Calculated properties

Compound  Symmetry  System  Functional  Remark  Result
Ru2AgCu5  P3m1  on the lattice of Ru2NiCu5  DFT-r2SCAN  doubtful: the average over energy may be far from the value at the Fermi level itself, and can even change the other way  near-Fermi-level density of states (DOS, window half-width ≈ 0.2 eV) 0.707 states/eV per atom
Ir5CuAl4  P4/mmm  -1.5% biaxial strain in the (001) plane  SCAN  -  near-Fermi-level density of states (DOS, window half-width ≈ 0.2 eV) 0.264 states/eV per atom
WAs  I4_1md  -  rev-vdW-DF2  -  near-Fermi-level density of states (DOS, window half-width ≈ 0.2 eV) 0.659 states/eV per atom; mean Fermi speed 3.977 10⁵ m/s
NbTe  P63/mmc  +2% biaxial strain in the (11-20) plane  WC  -  near-Fermi-level density of states (DOS, window half-width ≈ 0.2 eV) 0.616 states/eV per atom; mean Fermi speed 3.386 10⁵ m/s; total energy per atom referenced to zero strain 9.045 meV per atom; direction-averaged in-plane stress σ_ip (positive for tension) 2.769 GPa
rock-salt TiC  Fm-3m  -0.5% uniaxial strain along [110]  optB88-vdW  -  near-Fermi-level density of states (DOS, window half-width ≈ 0.2 eV) 0.146 states/eV per atom
FeSi2  P6/mmm  -  DFT-r2SCAN  -  near-Fermi-level density of states (DOS, window half-width ≈ 0.2 eV) 0.460 states/eV per atom; mean Fermi speed 5.971 10⁵ m/s; spin polarisation of the electronic states near the Fermi level -34.52 %; maximum atom-resolved spin moment 2.802 Bohr magnetons; total energy with respect to the Cmce structure 627.7 meV per atom
IrSi2  Fm-3m  -  DFT-PBEsol  -  near-Fermi-level density of states (DOS, window half-width ≈ 0.2 eV) 0.321 states/eV per atom; mean Fermi speed 8.249 10⁵ m/s; Hill shear modulus 25.31 GPa; VRH Young's modulus 72.81 GPa; C11 215.6 GPa; C12 187.0 GPa
NbSn2SSe5  P3m1  -  DFT (LDA)  -  near-Fermi-level density of states (DOS, window half-width ≈ 0.2 eV) 0.297 states/eV per atom
Y3C  R-3m  at 1.5 GPa  OFR2  -  near-Fermi-level density of states (DOS, window half-width ≈ 0.2 eV) 1.075 states/eV per atom; mean Fermi speed 1.849 10⁵ m/s
SrIrNiBiSb  P4/nmm  -  DFT (LDA)  -  near-Fermi-level density of states (DOS, window half-width ≈ 0.2 eV) 0.736 states/eV per atom
MnPtAl  P6_3/mmc  -  LAK  -  near-Fermi-level density of states (DOS, window half-width ≈ 0.2 eV) 0.302 states/eV per atom; spin polarisation of the electronic states near the Fermi level -2.10 %; maximum atom-resolved spin moment 4.018 Bohr magnetons
PrAgAl3  I4mm  +1.5% biaxial strain in the (100) plane, other dimensions held  BEEF-vdW  -  near-Fermi-level density of states (DOS, window half-width ≈ 0.2 eV) 1.113 states/eV per atom; spin polarisation of the electronic states near the Fermi level 68.19 %; maximum atom-resolved spin moment 2.121 Bohr magnetons